{"compound": "cubic rocksalt (B1) AlN with 33.3% chromium substitution on the cation sublattice", "system": "stress-free, Al₃₂Cr₁₆N₄₈ SQS supercell, one configuration", "method": "r²SCAN+rVV10", "remark": "an electronic state is unsure", "mean net Bader charge of Al [e]": 2.54, "mean net Bader charge of Cr [e]": 1.63, "mean net Bader charge of N [e]": -2.24}